DFT results

compound; space group; case; theory; remark; ²⁷Al Fermi contact coupling A_iso [MHz]; ²⁷Al anisotropic hyperfine constant b (A∥ = a + 2b) [MHz]
α-Al2O3; No. 167; N on the O site paired with C on the O site, charge +1, spin 1, about C1 symmetry, nucleus: Al with 4 O at 1.75 to 2.18 Å, 1 N at 1.90 Å and 1 C at 2.02 Å, 2.02 Å from the atom with the most spin; PBEsol on HSE06 geometries; "the ground state is unsure; the isotropic part lacks core polarization"; -8.85; 3.93